DFT results

According to r2SCAN+rVV10, a single O atom on suspended graphene containing a Stone–Wales defect (remark: barely checked against measurements) has a binding energy (at its deepest site, against the free atom, positive if bound) of 3.39 eV, an energy relative to ½ O2 (at its deepest site) of -0.59 eV and an energy relative to an adatom on the pristine sheet (at its deepest site) of -1.60 eV.